First-principles data

HSE gives CuMg2InSe4 (I-42m) a calculated band gap of 1.9 eV.
r²SCAN gives MnAl3 (P-1) a net moment of 0.0 μB per atom.
r²SCAN gives YWN2(110) (Pnma) a surface energy of 2.2 J/m².
r²SCAN predicts that Sr3MgSn3 (C2/m) has a net moment of 0.0 μB per atom.
HSE predicts that Zn3GaO3N (P3m1) has a calculated least direct gap of 2.37 eV and a calculated band gap with spin-orbit coupling of 2.36 eV.
r²SCAN gives MoCo (R-3m) a shear modulus of 91 GPa and a Young's modulus of 241 GPa.
HSEsol gives HgZn16Be15Te32 (I-4m2) a net moment of 0.0 μB per atom.
r2SCAN+rVV10 predicts that V3Sb4 (C2/m) has a density of 7.14 g/cm³, an energy above competing phases of 138 meV/atom, a cohesive energy of 3.83 eV/atom and a states at Fermi level of 0.28 per eV per atom.
r²SCAN predicts that Ca7NbSi2N9 (P2_1/m) has a net moment of 0.0 μB per atom.
RPBE predicts that Pt5ZnAl2(110) (Cmmm) has a surface energy of 1.5 J/m².
r²SCAN gives ScAlN2 (Pmc21) a volume of 12 Å³ per atom.
r²SCAN predicts that Y2NiIr3 (R-3m) has a density of 13.16 g/cm³, an energy above competing phases of -13 meV/atom, a cohesive energy of 6.50 eV/atom and a states at Fermi level of 0.65 per eV per atom.